Q: What does HLE17 give for monoclinic YCs$_{2}$BiSeS$_{3}$ (Pm)?
A: The conduction-band effective mass is 0.51 m_0.

Task: estimate the EV93 result for triclinic Cd$_{6}$S$_{2}$Te$_{3}$Se (P1).
Answer: hole conductivity effective mass (directional harmonic mean) 0.318 m_0